First-principles data

Task: estimate the dielectric-dependent r2SCAN hybrid on r2SCAN geometries result for silver impurity on a silicon site at a pure-edge Lomer dislocation in silicon (Si) (Fd$\bar{3}$m, cubic) (Burgers vector 1/2⟨110⟩, line along ⟨110⟩, glide plane (001), core structure: 5/7 ring, one defect per 15.4 Å of line) (remark: the same calculation in r2SCAN missed its lab check; may be much too strong, as the cell's other dislocations add to the shear; the crystal between the cell's cores is strongly sheared).
Answer: binding energy to the dislocation (positive = attractive) for a mid-gap Fermi level, charge state -1 at the core and 0 in the bulk 1.35 eV

Task: estimate the HSE06 on r2SCAN geometries result for Be_Si at the Si core of the basal-plane 30° Shockley partial dislocation in silicon carbide (SiC) (P6$_3$mc, hexagonal) (4H polytype, Burgers vector 1/3⟨1-100⟩, line along ⟨11-20⟩, glide plane (0001), core structure: glide set, with its core atoms paired along the line, one defect per 12.3 Å of line) (remark: the same calculation in r2SCAN missed its lab check in Si).
Answer: binding energy to the dislocation (positive = attractive) at a Fermi level 0.72 eV above the VBM 3.47 eV and binding energy to the dislocation (positive = attractive) at a Fermi level 2.96 eV above the VBM 0.31 eV

Task: estimate the DFT-r2SCAN result for Li_i at the In core of the perfect 60° dislocation in indium phosphide (InP) (F$\bar{4}$3m, cubic) (Burgers vector 1/2⟨110⟩, line along ⟨110⟩, glide plane (111), core structure: glide set, with a 5/7 ring and a single period, one defect per 16.7 Å of line) (remark: this method missed its lab check in Si; includes the potential of a charged line, which depends on the cell).
Answer: binding energy to the dislocation (positive = attractive) at a Fermi level 0.22 eV above the VBM -0.01 eV and binding energy to the dislocation (positive = attractive) at a Fermi level 0.89 eV above the VBM -0.01 eV

Task: estimate the HSE06 on r2SCAN geometries result for beryllium interstitial at the As-core 30-degree Shockley partial in gallium arsenide (GaAs) (F$\bar{4}$3m, cubic) (Burgers vector 1/6⟨112⟩, line along ⟨110⟩, glide plane (111), core structure: glide set, with its core atoms paired along the line, one defect per 16.0 Å of line) (remark: the same calculation in r2SCAN missed its lab check in Si).
Answer: binding energy to the dislocation (positive = attractive) at a Fermi level 0.12 eV above the VBM 0.76 eV and binding energy to the dislocation (positive = attractive) at a Fermi level 0.93 eV above the VBM 2.04 eV